Simulation summary

fluorinated hexagonal La2O3(0001), with 15.0 F per nm², band of the La-F stretch of F bonded to three La (mixed with the symmetric La-F stretch of F bonded to two La; antisymmetric La-F stretch of F bonded to three La; one mode per cell), cell covering 1.2 square nanometres by r2SCAN+rVV10 (remark: not checked against measurements; one of several forms of this termination; less sure, as it couples to atoms that were held) => IR band intensity per simulation cell (electric field along the surface normal) 33 km/mol
(101)-oriented alpha-cristobalite SiO2 with 4.9 Q3 Si-OH surface sites per nm², band of the rock of CH3 bonded to Si (the highest in wavenumber of 3 such; 3 modes per cell) at the reacting site before the step O-SiMe3* + GaMe3 → O-GaMe2* + SiMe4 (earlier: SiMe3(NMe2) binds at O-H and loses NMe2 as HNMe2), cell covering 1.6 square nanometres by r2SCAN+rVV10 (remark: not checked against measurements) => IR band intensity per simulation cell (electric field along the surface normal) 33 km/mol
Ir(111) with no preadsorbed species, band of the antisymmetric C-H stretch of CH3 bonded to N (the highest in wavenumber of 3 such; 2 modes per cell) at the reacting site after the step Ti(NMe2)4 → Ti(NMe2)3* + NMe2*, cell covering 1.0 square nanometres by rev-vdW-DF2 (remark: not checked against measurements; the product may have lower forms) => IR band intensity per simulation cell (electric field along the surface normal) 0.2 km/mol
clean Si0.5Ge0.5(001) with the 2×1 reconstruction, band of the antisymmetric Si-H stretch of SiH2 bonded to two Si (one mode per cell) at the reacting site after the step Si2H6(g) → Si2H5* + H* (at the two atoms of one dimer (bare Si and bare Si)), cell covering 2.5 square nanometres by DFT (PBEsol) (remark: not checked against measurements; the product may have lower forms; rough, from few k-points) => per-cell infrared absorption intensity summed over x and y in the surface plane 120 km/mol
otherwise H-passivated (111) surface of Si, band of the wag of PH2 bonded to Si (one mode per cell) at the reacting site after the step PH3(g) → PH2* + H* (at two neighbouring top atoms (bare Si and bare Si)), cell covering 1.2 square nanometres by r2SCAN+rVV10 (remark: not checked against measurements; the product may have lower forms) => IR band intensity per simulation cell (electric field along the surface normal) 0.2 km/mol
amorphous HfO2 surface model (OH coverage = 6.7 nm⁻²), band of the bend of OH bonded to two Hf (the 2nd highest in wavenumber of 3 such; one mode per cell) at the reacting site before the step O-H* + SiMe3(NMe2) → O-SiMe3* + HNMe2, cell covering 1.2 square nanometres by rev-vdW-DF2 (remark: not checked against measurements; one small patch, and a learned potential made the glass) => IR band intensity per simulation cell (electric field along the surface normal) 1.1 km/mol
Ge(100)-(2×1), with one OH and one H on each dimer, and every OH on the same side of the row, band of the Ge-O stretch of OH bonded to Ge (2 modes per cell) at the reacting site after the step O-H* + HfCl4 → O-HfCl3* + HCl, 1.3 nm² cell by DFT (PBEsol) (remark: not checked against measurements; the product may have lower forms; rough, from few k-points) => per-cell infrared absorption intensity summed over x and y in the surface plane 72 km/mol
(NH2 + H)/AlN(10-10) at full coverage (one NH2 atop each surface Al, one H atop each surface N), band of the rock of NH2 bonded to Al (mixed with the wag of NH2 bonded to Al and Hf; the higher in wavenumber of 2 such; 2 modes per cell) at the reacting site before the step N-H* + N-Hf(NH2)3* → (N)2Hf(NH2)2* + NH3 (earlier: HfCl4 binds at N-H and loses Cl as HCl, then NH3 replaces the grafted group's Cl with NH2, releasing HCl (three times)), cell covering 0.9 square nanometres by rev-vdW-DF2 (remark: not checked against measurements) => IR band intensity per simulation cell (electric field along the surface normal) 38 km/mol